{"compound": "Hg2OS", "space_group": "Cm", "method": "r2SCAN+D3(BJ)-ATM", "formation energy from the elements [eV atom⁻¹]": -0.24}
{"compound": "HfTiN2O", "space_group": "#107", "method": "WC", "formation energy from the elements [eV atom⁻¹]": -2.33}
{"compound": "Mg2Zn2S3Se", "space_group": "#35", "method": "revTPSS", "remark": "doubtful: it includes the strain energy of another functional's geometry", "formation energy from the elements [eV atom⁻¹]": -1.05}
{"compound": "InGaAs2", "space_group": "#156", "method": "DFT (LDA)", "formation energy from the elements [eV atom⁻¹]": -0.24}
{"compound": "InAl3AsBi3", "space_group": "#38", "method": "rev-vdW-DF2", "formation energy from the elements [eV atom⁻¹]": -0.04}
{"compound": "Sb3AlPAs3", "space_group": "#160", "method": "DFT-PBEsol", "formation energy from the elements [eV atom⁻¹]": 0.11}
{"compound": "NbW2MoB4", "space_group": "#38", "method": "DFT (LDA)", "formation energy from the elements [eV atom⁻¹]": -0.58}
{"compound": "Ir4In4AlB", "space_group": "#12", "method": "PET-OMAD-S (machine-learned potential)", "formation energy from the elements [eV atom⁻¹]": -0.30}
{"compound": "NaKTe", "space_group": "#216", "method": "PET-MAD-S 1.6 (machine-learned potential)", "formation energy from the elements [eV atom⁻¹]": -1.15}
{"compound": "Rh2CdSn3", "space_group": "#69", "method": "mBEEF", "formation energy from the elements [eV atom⁻¹]": -0.25}
{"compound": "La2InCuSi2", "space_group": "#187", "method": "DFT-HSE06", "formation energy from the elements [eV atom⁻¹]": -0.62}
{"compound": "MgIn2Se4", "space_group": "I-4", "method": "r2SCAN+D3(BJ)", "remark": "doubtful: it includes the strain energy of another functional's geometry", "formation energy from the elements [eV atom⁻¹]": -0.92}
{"compound": "KLi2F3", "space_group": "#71", "method": "DFT-r2SCAN", "formation energy from the elements [eV atom⁻¹]": -3.08}
{"compound": "Mn2Fe4AlIn5", "space_group": "#139", "method": "DFT (LDA)", "remark": "doubtful: it includes the strain energy of another functional's geometry", "formation energy from the elements [eV atom⁻¹]": 0.24}
{"compound": "Na3Ta2BiO9", "space_group": "#164", "method": "MACE-MPA-0 (machine-learned potential)", "formation energy from the elements [eV atom⁻¹]": -2.24}
{"compound": "CsAuC2", "space_group": "#123", "method": "DFT (LDA)", "formation energy from the elements [eV atom⁻¹]": 0.31}
{"compound": "TiAuAl", "space_group": "Immm", "method": "DFT-HSE06", "remark": "doubtful: it includes the strain energy of another functional's geometry", "formation energy from the elements [eV atom⁻¹]": -0.48}
{"compound": "MoPd", "space_group": "Pmma", "method": "DFT-PBEsol", "formation energy from the elements [eV atom⁻¹]": -0.05}
{"compound": "YAlCl6", "space_group": "#5", "method": "rVV10", "formation energy from the elements [eV atom⁻¹]": -2.10}
{"compound": "Ga2AlN2P", "space_group": "#8", "method": "DFT-PBEsol", "formation energy from the elements [eV atom⁻¹]": -0.59}
{"compound": "YAl3C3", "space_group": "#194", "method": "DFT-r2SCAN", "formation energy from the elements [eV atom⁻¹]": -0.50}
{"compound": "Zr2Ti2SiGe", "space_group": "#74", "method": "vdW-DF-cx", "remark": "doubtful: it includes the strain energy of another functional's geometry", "formation energy from the elements [eV atom⁻¹]": -0.81}
{"compound": "MgHg7SSe7", "space_group": "#156", "method": "PET-MAD-S 1.6+D3(BJ) (machine-learned potential)", "formation energy from the elements [eV atom⁻¹]": -0.40}
{"compound": "Cs4Au2SbP", "space_group": "#38", "method": "DFT (LDA)", "formation energy from the elements [eV atom⁻¹]": -0.53}